First-principles data

Crystal	Space group	Case	Method	Distance between the Ga-Sb neighbours that the load stretches most (at 0% shear strain) [Å]	Distance between the Ga-Sb neighbours that the load stretches most (at 1.4% shear strain) [Å]	Distance between the Ga-Sb neighbours that the load stretches most (at 3.5% shear strain) [Å]	Distance between the Ga-Sb neighbours that the load stretches most (at 7% shear strain) [Å]	Distance between the Ga-Sb neighbours that the load stretches most (at 10.5% shear strain) [Å]	Distance between the Ga-Sb neighbours that the load stretches most (at 14% shear strain) [Å]
gallium antimonide (GaSb)	F4̄3m, No. 216	in shear on (001) along [100], other stresses relaxed	r²SCAN	2.657	2.662	2.672	2.688	2.707	2.726